Calculated properties

r2SCAN+rVV10 gives orthorhombic CrZn2S4 (Aem2, #39) a density of states within about 0.4 eV of the Fermi level of 0.268 states/eV per atom, a spin polarisation near the Fermi level of 95.75 % and a largest spin moment on one atom of 2.389 μB.

rev-vdW-DF2 predicts that Sn3O4 (P21/c) (+1.5% biaxial strain in the (100) plane) has an energy relative to the unstrained cell of 2.923 meV/atom and a mean in-plane stress, positive in tension of 2.040 GPa.

DFT-r2SCAN predicts that monoclinic SrN6 (P21/m, #11) has a volume of 14 Å³ per atom.

DFT-PBEsol predicts that MnPt (Pmma) has a density of states within about 0.4 eV of the Fermi level of 0.658 states/eV per atom and a largest spin moment on one atom of 3.692 μB. When MnPt (tetragonal, P4/mmm) is measured, the ordered moment is 4.3 μB (for Mn, 290 K).